Al(N(CH3)2)2(ad) + RuCl2(CO)3(ad) → Al(N(CH3)2)2Cl(ad) + RuCl(CO)3(ad) on RuAl(110) (Al/Ru-terminated) was studied in harmonic transition-state theory on RPBE//rev-vdW-DF2 (remark: the barrier may be too low, as DFT didn't follow the whole path), where its log₁₀(k1/s⁻¹), forward step, per site with θ = 1 for each adsorbed reactant, T = 200 °C equals 6.1, its log₁₀(k1/s⁻¹), forward step, per site with θ = 1 for each adsorbed reactant, T = 300 °C equals 7.2, its log₁₀(k1/s⁻¹), forward step, per site with θ = 1 for each adsorbed reactant, T = 400 °C equals 7.9 and its log10 of the reverse rate constant in s⁻¹ at 300 °C, per site at unit coverages equals -0.7.